Relaxed structures from a DFT study of Si on As's site at the Al core of the 30° Shockley partial in AlAs (F-43m)

They can include metastable forms and reference structures, such as a clean host or a free molecule. Learned potentials proposed many of the starting structures, and made any amorphous part.

The defect in the dipole's cell (Al288As287Si, charge -1), relaxed in r2SCAN:
576
Lattice="21.4726 -19.6914 0.9582 20.3661 19.6914 -0.876 0 0 16.0645" pbc="T T T"
As 12.513 9.421 -0.377
Al 14.852 10.231 -0.253
Al 28.769 10.24 -0.311
As 17.216 6.142 -0.205
As 24.177 6.132 -0.181
Al 26.494 6.941 -0.228
Al 19.543 6.951 -0.172
As 19.514 9.409 -0.186
As 26.463 9.402 -0.237
Al 21.838 10.221 -0.18
As 14.878 12.693 -0.228
Al 17.211 13.511 -0.152
Al 24.151 13.497 -0.175
Al 17.287 3.687 -0.139
Al 24.26 3.675 -0.116
As 21.835 12.682 -0.145
As 17.276 15.97 -0.063
As 24.171 15.958 -0.099
Al 15.238 0.416 0.038
Al 22.068 0.4 0.028
Al 19.608 16.807 -0.041
As 12.993 -0.461 0.125
Al 26.91 -2.857 0.223
Al 13.014 -2.927 0.281
As 29.342 -6.95 0.382
As 31.695 -3.597 0.37
Al 10.743 -6.313 0.468
Al 31.672 -6.078 0.473
As 10.778 -3.898 0.47
As 8.396 -7.006 0.589
Al 6.103 -2.9 0.712
Al 34.052 -2.819 0.826
As 6.15 -0.425 0.851
Al 3.911 0.446 0.958
As 41.281 -0.421 1.064
Al 38.979 0.413 1.129
As 34.217 -0.383 1.222
As 4.237 2.889 1.207
Al 6.596 3.689 1.273
As 6.655 6.15 1.373
Al 34.532 3.757 1.476
As 34.595 6.203 1.516
As 32.237 3.005 1.641
Al 9 6.939 1.554
Al 11.347 10.269 1.609
As 11.44 2.82 1.665
As 13.706 6.14 1.708
Al 29.981 6.99 1.7
As 29.929 9.456 1.664
As 9.597 -0.615 1.757
Al 13.764 3.681 1.784
Al 27.733 3.692 1.841
As 20.706 6.133 1.843
As 27.657 6.149 1.758
Al 23.028 6.944 1.834
Al 16.04 6.955 1.79
As 16.023 9.415 1.767
As 22.995 9.404 1.823
Al 18.353 10.229 1.821
Al 25.315 10.212 1.785
As 25.3 12.672 1.815
As 30.079 -0.431 1.921
As 18.458 2.862 1.891
As 25.424 2.86 1.894
Al 20.778 3.676 1.903
As 18.366 12.689 1.857
Al 20.69 13.509 1.874
Al 23.06 16.804 1.936
As 23.254 -0.421 2.037
Al 25.562 0.406 2.005
As 20.741 15.97 1.96
As 16.304 -0.415 2.101
Al 11.786 0.404 2.054
Al 18.608 0.409 2.053
As 18.759 -16.816 2.208
Al 21.071 -15.986 2.17
As 21.145 -13.526 2.247
Al 21.137 -6.149 2.25
As 21.079 -3.692 2.18
Al 16.437 -2.873 2.21
Al 23.396 -2.874 2.182
Al 16.524 -12.696 2.303
Al 23.465 -12.706 2.255
As 16.532 -10.236 2.334
As 23.491 -10.246 2.282
Al 18.84 -9.424 2.286
Al 25.817 -9.43 2.325
As 18.822 -6.964 2.268
As 25.811 -6.97 2.296
As 14.139 -3.707 2.308
As 28.098 -3.69 2.271
Al 30.421 -2.827 2.306
Al 32.216 0.665 2.303
Al 14.177 -6.17 2.353
Al 28.139 -6.145 2.366
Al 9.565 -3.018 2.397
As 30.496 -10.275 2.468
Al 11.887 -9.464 2.479
As 11.879 -7.007 2.497
As 32.841 -6.945 2.513
Al 7.243 -6.209 2.615
Al 35.186 -6.159 2.729
As 7.253 -3.754 2.669
Al 7.502 0.416 2.737
As 35.243 -3.701 2.815
Al 37.594 -2.882 2.91
As 2.843 -0.422 2.975
Al 0.551 0.421 3.033
As 37.819 -0.429 3.113
Al 35.514 0.379 3.214
As 7.819 2.827 3.266
As 35.66 2.858 3.445
Al 33.377 6.973 3.541
Al 10.188 3.594 3.606
As 10.182 6.078 3.591
As 12.513 9.418 3.641
Al 31.141 3.888 3.677
Si 31.097 6.265 3.665
Al 12.511 6.943 3.694
Al 28.793 10.234 3.7
As 28.895 2.846 3.828
As 14.943 2.857 3.831
As 17.211 6.133 3.812
As 24.194 6.137 3.839
Al 19.54 6.948 3.845
Al 26.518 6.946 3.782
As 19.517 9.408 3.83
As 26.477 9.41 3.781
Al 14.849 10.235 3.764
Al 21.841 10.224 3.835
As 14.87 12.699 3.792
Al 24.167 13.506 3.839
As 21.949 2.859 3.92
Al 17.277 3.675 3.882
Al 24.261 3.679 3.894
As 21.848 12.687 3.869
Al 17.203 13.512 3.867
As 24.219 15.974 3.914
As 26.682 -0.429 4.046
Al 22.095 0.405 4.034
Al 28.984 0.385 3.964
As 17.259 15.972 3.961
Al 19.589 16.805 3.979
As 19.795 -0.418 4.053
Al 15.083 0.408 4.076
As 22.223 -16.809 4.172
Al 17.592 -15.993 4.231
Al 24.551 -15.981 4.181
As 17.609 -3.693 4.214
As 24.572 -3.7 4.213
Al 19.915 -2.873 4.18
Al 26.894 -2.871 4.246
As 12.746 -0.428 4.19
As 17.669 -13.528 4.3
As 24.628 -13.521 4.266
Al 19.979 -12.708 4.263
Al 26.96 -12.705 4.33
As 20 -10.245 4.291
As 26.996 -10.241 4.346
Al 22.318 -9.428 4.287
As 15.359 -6.969 4.343
As 22.304 -6.969 4.267
Al 17.662 -6.15 4.279
Al 24.628 -6.155 4.29
Al 12.956 -2.885 4.301
As 13.083 -10.256 4.443
Al 15.369 -9.427 4.353
As 29.346 -6.946 4.398
As 31.708 -3.589 4.382
Al 29.331 -9.421 4.452
Al 10.689 -6.155 4.49
Al 31.676 -6.074 4.487
As 10.644 -3.658 4.502
As 8.393 -6.996 4.609
Al 6.175 -2.898 4.722
Al 34.088 -2.851 4.829
As 6.437 -0.431 4.816
Al 4.096 0.414 4.944
Al 32.29 0.661 4.89
As 41.214 -0.422 5.094
Al 38.916 0.416 5.164
As 4.268 2.872 5.214
As 34.432 -0.451 5.259
Al 6.614 3.679 5.271
As 6.664 6.143 5.377
Al 34.553 3.764 5.477
As 34.605 6.209 5.526
As 32.277 2.98 5.648
Al 9.004 6.939 5.563
Al 29.974 7.002 5.643
Al 11.347 10.271 5.624
As 11.396 2.79 5.705
As 13.694 6.121 5.729
As 29.926 9.464 5.711
Al 13.74 3.656 5.809
Al 27.722 3.695 5.807
As 27.657 6.153 5.795
Al 16.031 6.945 5.805
Al 23.03 6.943 5.846
As 16.02 9.407 5.78
As 22.994 9.402 5.839
Al 18.351 10.224 5.835
Al 25.314 10.207 5.797
As 25.295 12.666 5.836
As 18.463 2.861 5.905
As 25.415 2.86 5.907
Al 20.783 3.676 5.918
As 20.708 6.133 5.858
As 18.368 12.685 5.868
Al 20.692 13.508 5.884
Al 23.066 16.808 5.936
As 30.275 -0.367 5.958
Al 18.623 0.408 6.037
Al 25.529 0.405 6.033
As 20.747 15.97 5.964
As 16.325 -0.421 6.054
As 23.231 -0.425 6.066
As 18.744 -16.814 6.225
Al 21.06 -15.984 6.188
As 21.076 -3.693 6.203
Al 16.437 -2.879 6.209
Al 23.392 -2.876 6.202
As 21.141 -13.523 6.264
Al 16.531 -12.693 6.33
Al 23.46 -12.699 6.272
As 23.492 -10.238 6.298
Al 18.842 -9.422 6.306
Al 25.82 -9.422 6.344
As 18.821 -6.963 6.291
As 25.819 -6.961 6.312
Al 14.181 -6.176 6.349
Al 21.136 -6.15 6.27
As 14.14 -3.715 6.286
As 28.122 -3.669 6.283
Al 30.45 -2.791 6.317
Al 11.656 0.389 6.272
As 16.534 -10.233 6.353
Al 11.886 -9.469 6.437
As 11.881 -7.013 6.444
Al 28.15 -6.13 6.382
As 30.498 -10.276 6.482
As 32.837 -6.944 6.53
Al 7.238 -6.22 6.64
Al 9.537 -3.014 6.634
As 7.23 -3.77 6.723
Al 35.181 -6.156 6.756
As 35.229 -3.698 6.859
Al 37.579 -2.876 6.938
As 2.872 -0.414 6.919
Al 0.573 0.421 7.001
Al 7.369 0.441 6.959
As 37.77 -0.419 7.174
As 9.54 -0.606 7.257
Al 35.467 0.438 7.302
As 7.781 2.862 7.303
As 35.664 2.894 7.47
Al 33.418 6.991 7.542
Al 10.166 3.612 7.636
As 10.174 6.09 7.609
Al 31.13 3.767 7.653
As 31.101 6.216 7.672
Al 12.508 6.946 7.71
As 12.513 9.421 7.656
Al 28.77 10.241 7.717
As 14.965 2.859 7.844
As 28.857 2.888 7.827
As 17.216 6.141 7.827
Al 26.496 6.94 7.797
As 19.515 9.409 7.846
As 26.464 9.402 7.801
Al 14.852 10.231 7.779
Al 21.838 10.221 7.85
As 14.878 12.692 7.805
Al 29.032 0.441 7.909
As 21.945 2.855 7.939
Al 17.287 3.686 7.893
Al 24.26 3.675 7.911
As 24.179 6.132 7.861
Al 19.543 6.951 7.859
As 21.836 12.682 7.886
Al 17.211 13.511 7.879
Al 24.151 13.496 7.855
As 24.171 15.958 7.932
As 26.729 -0.41 8.032
As 17.277 15.97 7.968
Al 19.609 16.806 7.991
As 19.757 -0.417 8.078
Al 15.238 0.416 8.07
Al 22.068 0.4 8.06
As 22.23 -16.81 8.178
Al 24.559 -15.983 8.184
As 17.588 -3.692 8.232
As 24.585 -3.69 8.226
Al 19.899 -2.873 8.197
As 12.993 -0.461 8.158
Al 17.604 -15.987 8.255
As 17.681 -13.524 8.323
As 24.632 -13.523 8.273
Al 19.988 -12.704 8.284
Al 26.966 -12.715 8.339
As 20.007 -10.243 8.309
Al 22.324 -9.424 8.305
As 22.312 -6.965 8.283
Al 17.647 -6.153 8.296
Al 24.635 -6.147 8.306
Al 13.014 -2.927 8.313
Al 26.909 -2.857 8.254
As 26.997 -10.248 8.36
Al 15.356 -9.433 8.366
As 15.336 -6.971 8.361
As 29.342 -6.95 8.415
As 31.692 -3.597 8.402
As 13.044 -10.238 8.453
Al 29.33 -9.425 8.466
Al 10.742 -6.313 8.495
Al 31.671 -6.078 8.506
As 10.778 -3.898 8.504
As 8.396 -7.006 8.632
Al 6.103 -2.9 8.743
Al 34.048 -2.816 8.858
As 6.151 -0.425 8.882
Al 3.912 0.446 8.989
As 41.282 -0.422 9.097
Al 38.981 0.412 9.161
As 4.238 2.889 9.239
As 34.213 -0.375 9.256
Al 6.596 3.69 9.305
As 6.656 6.15 9.405
Al 34.543 3.749 9.506
As 34.584 6.199 9.54
Al 9.001 6.939 9.586
Al 11.348 10.27 9.641
As 11.44 2.82 9.697
As 32.236 3.022 9.664
As 13.706 6.14 9.74
Al 29.961 7.001 9.687
As 29.934 9.452 9.709
As 9.597 -0.614 9.789
Al 13.763 3.681 9.816
As 27.661 6.145 9.803
Al 16.039 6.955 9.822
As 16.023 9.414 9.799
Al 25.309 10.215 9.814
As 25.297 12.675 9.848
As 18.457 2.861 9.924
As 25.422 2.861 9.926
Al 20.777 3.676 9.935
Al 27.731 3.684 9.856
As 20.703 6.133 9.876
Al 23.023 6.946 9.866
As 22.991 9.405 9.856
Al 18.352 10.229 9.852
As 18.366 12.689 9.889
Al 20.689 13.509 9.905
As 30.08 -0.426 9.95
Al 25.565 0.405 10.035
As 20.741 15.97 9.991
Al 23.06 16.804 9.968
As 16.304 -0.417 10.133
As 23.256 -0.42 10.07
Al 11.786 0.404 10.086
Al 18.608 0.408 10.086
As 18.762 -16.817 10.24
Al 21.074 -15.986 10.202
As 21.079 -3.692 10.212
Al 16.436 -2.875 10.242
Al 23.397 -2.874 10.215
As 21.149 -13.526 10.281
Al 16.524 -12.694 10.338
Al 23.468 -12.706 10.289
As 23.493 -10.245 10.315
Al 18.84 -9.424 10.318
As 18.821 -6.965 10.3
As 25.812 -6.968 10.329
Al 21.137 -6.149 10.282
As 14.138 -3.71 10.341
As 28.099 -3.686 10.303
Al 30.422 -2.824 10.338
Al 32.214 0.673 10.334
As 16.529 -10.237 10.363
Al 25.819 -9.428 10.358
Al 14.178 -6.172 10.382
Al 28.141 -6.143 10.399
Al 9.564 -3.017 10.43
As 30.497 -10.275 10.5
Al 11.892 -9.461 10.492
As 11.878 -7.008 10.528
As 32.841 -6.944 10.546
Al 7.238 -6.202 10.648
As 7.252 -3.75 10.703
Al 35.186 -6.156 10.76
As 35.242 -3.697 10.847
Al 7.501 0.417 10.769
Al 37.595 -2.884 10.942
As 2.845 -0.422 11.006
As 37.82 -0.43 11.145
Al 0.552 0.42 11.065
Al 35.516 0.376 11.245
As 7.819 2.828 11.298
As 35.666 2.856 11.475
Al 10.188 3.594 11.638
As 10.182 6.078 11.623
Al 33.432 6.989 11.572
Al 31.149 3.827 11.708
As 31.101 6.259 11.695
Al 12.511 6.943 11.726
As 12.514 9.418 11.673
Al 28.781 10.242 11.732
As 17.208 6.132 11.844
Al 26.506 6.954 11.814
As 26.47 9.415 11.812
Al 14.849 10.235 11.796
As 14.87 12.699 11.823
As 14.942 2.856 11.864
As 28.89 2.863 11.858
Al 17.276 3.674 11.914
Al 24.26 3.678 11.927
As 24.189 6.136 11.87
Al 19.535 6.948 11.877
As 19.514 9.408 11.862
Al 21.837 10.226 11.867
As 21.845 12.688 11.902
Al 17.204 13.512 11.899
Al 24.164 13.509 11.871
As 24.217 15.976 11.946
Al 28.997 0.387 11.996
As 21.949 2.858 11.952
As 17.26 15.971 11.993
Al 19.59 16.804 12.011
As 19.795 -0.42 12.086
As 26.69 -0.418 12.078
Al 15.082 0.407 12.108
Al 22.095 0.404 12.067
As 22.225 -16.81 12.204
Al 24.553 -15.98 12.213
As 17.606 -3.698 12.246
As 24.576 -3.695 12.245
Al 19.913 -2.875 12.212
As 12.745 -0.43 12.223
Al 17.6 -15.995 12.262
As 17.67 -13.529 12.332
As 24.631 -13.52 12.299
Al 19.982 -12.707 12.295
As 20 -10.244 12.324
Al 22.319 -9.426 12.319
As 22.306 -6.967 12.299
Al 17.659 -6.156 12.311
Al 24.63 -6.151 12.323
Al 12.956 -2.887 12.334
Al 26.899 -2.864 12.279
Al 26.962 -12.704 12.362
As 26.998 -10.24 12.379
Al 15.371 -9.435 12.385
As 15.352 -6.978 12.375
As 29.347 -6.944 12.431
As 31.708 -3.586 12.414
As 13.066 -10.256 12.474
Al 29.332 -9.419 12.484
Al 10.688 -6.155 12.522
Al 31.677 -6.073 12.52
As 10.644 -3.66 12.534
As 8.391 -6.992 12.641
Al 6.172 -2.894 12.755
As 6.437 -0.428 12.849
Al 34.087 -2.847 12.861
Al 32.286 0.671 12.923
Al 4.095 0.416 12.976
As 41.216 -0.423 13.126
Al 38.918 0.414 13.196
As 4.268 2.873 13.247
As 34.426 -0.442 13.29
Al 6.614 3.679 13.304
As 6.665 6.144 13.41
Al 34.568 3.754 13.51
As 34.593 6.202 13.564
Al 9.005 6.939 13.596
As 11.395 2.79 13.738
As 32.28 2.999 13.689
Al 29.955 7.011 13.722
As 29.932 9.459 13.729
Al 11.347 10.271 13.656
Al 13.74 3.655 13.842
As 13.693 6.121 13.761
As 27.656 6.149 13.816
Al 16.03 6.945 13.838
As 16.019 9.407 13.812
Al 25.308 10.211 13.832
As 18.462 2.86 13.937
As 25.414 2.861 13.94
Al 27.721 3.689 13.855
As 20.704 6.132 13.888
Al 23.023 6.944 13.877
As 22.99 9.403 13.87
Al 18.35 10.225 13.868
As 18.367 12.685 13.901
As 25.292 12.669 13.867
Al 20.691 13.508 13.918
As 30.279 -0.36 13.995
Al 20.781 3.676 13.95
As 20.746 15.97 13.997
Al 23.065 16.809 13.97
As 16.324 -0.423 14.086
As 23.232 -0.423 14.098
Al 18.622 0.407 14.069
Al 25.532 0.406 14.068
Al 21.063 -15.984 14.219
As 21.076 -3.693 14.235
Al 16.436 -2.88 14.242
Al 23.393 -2.876 14.235
As 18.747 -16.816 14.257
As 21.144 -13.524 14.294
Al 23.463 -12.698 14.304
As 23.493 -10.237 14.33
Al 18.841 -9.423 14.338
As 18.82 -6.964 14.323
As 25.821 -6.958 14.345
Al 21.135 -6.15 14.302
As 14.139 -3.717 14.318
As 28.124 -3.665 14.316
Al 11.656 0.389 14.305
Al 16.53 -12.691 14.356
As 16.531 -10.234 14.388
Al 25.821 -9.42 14.376
Al 14.182 -6.178 14.384
Al 28.151 -6.128 14.414
Al 30.454 -2.788 14.352
As 30.498 -10.275 14.514
Al 11.892 -9.465 14.486
As 11.88 -7.013 14.477
As 32.838 -6.943 14.562
Al 7.234 -6.215 14.672
Al 9.536 -3.013 14.666
Al 35.182 -6.156 14.786
As 7.229 -3.766 14.754
As 35.23 -3.697 14.888
Al 37.58 -2.876 14.97
As 2.872 -0.414 14.951
Al 0.572 0.421 15.033
Al 7.368 0.442 14.992
As 37.771 -0.419 15.204
As 9.54 -0.605 15.288
Al 35.468 0.437 15.336
As 7.781 2.862 15.336
As 35.664 2.892 15.507
As 10.174 6.09 15.642
Al 33.42 6.991 15.597
Al 10.166 3.612 15.669
Al 31.132 3.767 15.711
As 31.104 6.215 15.696
Al 12.508 6.946 15.743
Al 29.033 0.443 15.95
As 14.965 2.859 15.876
As 28.858 2.889 15.869
As 21.945 2.855 15.971
As 19.757 -0.417 16.11
As 26.729 -0.409 16.066
As 22.229 -16.81 16.211
Al 24.559 -15.982 16.217
Al 19.899 -2.873 16.229
Al 17.604 -15.987 16.286
As 17.679 -13.525 16.348
As 24.631 -13.523 16.305
Al 19.986 -12.705 16.311
As 20.006 -10.243 16.34
Al 22.323 -9.424 16.337
As 22.312 -6.965 16.315
Al 17.647 -6.152 16.329
Al 24.635 -6.147 16.338
As 17.588 -3.692 16.264
As 24.585 -3.689 16.259
Al 26.965 -12.715 16.372
As 26.997 -10.248 16.392
Al 15.356 -9.433 16.406
As 15.336 -6.971 16.396
As 13.044 -10.238 16.496
Al 29.33 -9.425 16.498
